Crystal & System & Theory & Remark & Pd 3d5/2 core-level binding energy relative to EF (calibrated against one experimental peak) [eV] & Pd 3d5/2 binding energy shift relative to the substrate peak [eV] \\
\hline
bare Pd(111) surface & surface Pd atom (bonded to 9 Pd, and to C of the adsorbate; 0.2 Å above the adsorbate-free surface's top heavy atom) beside the adsorbed product of the step AlMe3 → AlMe2* + Me*, adsorbed at an areal density of 0.95/nm² & PBEsol ΔSCF on r2SCAN+rVV10 geometries & its lab check passed, but had no case like this; the product may have lower forms & 335.74 & 0.65 \\